First-principles data

TcO2F (space group Imma) by HSE → theoretical electronic band gap 0.0 eV
AsKNi (space group C2/m, monoclinic) by r2SCAN+rVV10 → Fermi-level density of states 0.54 per eV per atom
C14H15NO7 (space group P21, monoclinic) by r2SCAN+rVV10 → n-type DOS effective mass 8.9 m_e, effective DOS N_c (T = 300 K) 6.6e+20 cm⁻³, energy separation to the next conduction band 0.00 eV, hole effective mass 26 m_e, valence-band density-of-states effective mass 12 m_e, 300 K effective density of valence-band states N_V 1.1e+21 cm⁻³
Ba2F8Th (space group I4/mmm, tetragonal) by r²SCAN → hole eff. mass (ab plane) 17 m_e, hole mass parallel to the c-axis 9.4 m_e